## CHCHCCHCH* → CHCHCCH* + CH* on Ir(100)
rev-vdW-DF2 results
length of the breaking C-C bond at the TS: 2.12 angstrom
magnitude of the imaginary frequency at the transition state in the rigid-slab approximation: 323 cm⁻¹
net Bader charge of the adsorbate at the transition state: -0.76 e
ZPE correction to Ea,fwd: -0.09 eV